Computed values

compound & symmetry & system & theory & remark & result \\
\hline
cubic barium titanate & Pm$\bar{3}$m, no. 221 & -2.4% biaxial strain in the (001) plane & r2SCAN meta-GGA & doubtful & direction-averaged hole mass m$_h$ (harmonic mean) 1.191 m_0; energy relative to the unstrained structure 17.88 meV per atom \\
Ti$_3$Ag & Pm$\bar{3}$m, no. 221 & - & r2SCAN meta-GGA & - & softest optical mode frequency at q = 0 (negative if unstable) 157.7 cm-1 \\
Ge$_6$Se$_5$Te & C2/m, no. 12 & - & MACE-MPA-0 (machine-learned potential) & - & softest optical mode frequency at q = 0 (negative if unstable) -49.88 cm-1 \\
CdHfN2 & I41/amd & - & PET-MAD-S 1.6 (machine-learned potential) & - & bulk modulus B 185 GPa \\
C$_{10}$F$_4$N$_4$S$_4$ & P2$_1$/c, no. 14 & - & SCAN+rVV10 & - & average electron effective mass 4.61 m_0 \\
SrCu$_2$GeTe$_4$ & I$\bar{4}$2m, no. 121 & - & DFT (PBEsol) & - & shear modulus (VRH average) 7.11 GPa; E$_{Hill}$ 20.14 GPa; elastic stiffness constant C$_{11}$ 84.24 GPa; elastic stiffness constant C$_{12}$ 59.69 GPa; elastic stiffness constant C$_{13}$ 33.50 GPa; elastic stiffness constant C$_{33}$ 31.24 GPa \\
UAu$_2$Ge$_2$ & I4/mmm, no. 139 & - & r2SCAN+SOC & not the ground state & density of electronic states g(E) within roughly 0.2 eV on either side of the Fermi level 0.443 states/eV per atom; largest single-site spin moment (m$_{max}$) 2.577 Bohr magnetons; maximum absolute site-resolved orbital moment m$_{orb}$ 1.379 Bohr magnetons \\
Sc4GeTe3 & Pm-3m & - & DFT-LDA & doubtful & density of electronic states g(E) within roughly 0.2 eV on either side of the Fermi level 0.428 states/eV per atom \\
SrCuF$_6$ & R$\bar{3}$m, no. 166 & - & HSE06 hybrid DFT & - & largest single-site spin moment (m$_{max}$) 0.656 Bohr magnetons \\
AgCuCoSn & Pmmm, no. 47 & - & optB88-vdW & - & atomic volume 15.5 Å^3/atom \\
InAl$_4$As$_4$Sb & I$\bar{4}$m2, no. 119 & - & LAK & - & median optical excitation energy 4.587 eV \\
CaMgF$_4$ & Cmcm, no. 63 & - & GLLB-SC & - & computed E$_g$ 12.12 eV \\
Ti$_4$NbMo$_3$Fe$_4$ & P2/m, no. 10 & at 16 GPa & PET-MAD-S 1.6 (machine-learned potential) & - & atomic volume 13.5 Å^3/atom \\
cesium iodate (CsIO$_3$) & R3m, no. 160 & -2.4% biaxial strain in the (0001) plane & r2SCAN meta-GGA & without LO-TO splitting & top zone-centre optical mode 769 cm-1 \\
Ta$_2$MnPd$_9$ & I4/mmm, no. 139 & -2.4% uniaxial strain along [100] & MACE-MPA-0 (machine-learned potential) & not the ground state & energy relative to the unstrained structure 8.028 meV per atom; uniaxial stress (+ tensile, − compressive) -7.221 GPa \\
Cs2NaZnF6 & Fm-3m & - & DFT (PBEsol) & - & computed E$_g$ 0.00 eV \\